DFT results

SrGeN2 (space group I-42d)
functional: TM
ΔHf: -0.68 eV per atom

Co₂GeLaP (space group I4mm)
functional: MACE-MPA-0 (machine-learned potential)
ΔHf: -0.82 eV per atom